With SevenNet-l3i5 (machine-learned potential), we obtain for CsNaMg2Sb2 in P-3m1 a K0 of 17 GPa. With DFT-PBEsol, we obtain for LaSb2O4I in P4/mmm a K0 of 72 GPa. Calculations on Ba2Zn2AsSbF2 in P4mm with PET-MAD-S 1.6 (machine-learned potential) yield a K0 of 48 GPa. Calculations on Cd2GeSiN4 in I-4 with PET-OMat-S (machine-learned potential) yield a K0 of 154 GPa. With DFT-HSE06, we obtain for CoBiS in Pmn2_1 a K0 of 105 GPa. Calculations on Lu2Hf2O5Se2 in I4/mmm with DFT-PBEsol yield a K0 of 132 GPa. Calculations on InAl2P2As in I-4m2 with DFT-PBEsol yield a K0 of 75 GPa. With PET-MAD-S 1.6+D3(BJ) (machine-learned potential), we obtain for RbLi2F3 in I4/mmm a K0 of 54 GPa. Calculations on InGa3Sb2 in P-3m1 with DFT-PBEsol yield a K0 of 47 GPa. With DFT-HSE06, we obtain for Ta5V in Cmmm a K0 of 199 GPa. Calculations on Au6TaNbS8 in P-4m2 with DFT-PBEsol yield a K0 of 42 GPa. With PET-OMAD-S (machine-learned potential), we obtain for InAl2P2Sb in Cm a K0 of 65 GPa. With DFT-PBEsol, we obtain for BaMgS2O8 in P-3m1 a K0 of 68 GPa. Calculations on Cs2SCl6 in Fm-3m with DFT-PBEsol yield a K0 of 12 GPa. Calculations on TiPtSi in F-43m with DFT-PBEsol yield a K0 of 180 GPa. With rev-vdW-DF2, we obtain for TaCu3 in Pm-3m a K0 of 164 GPa.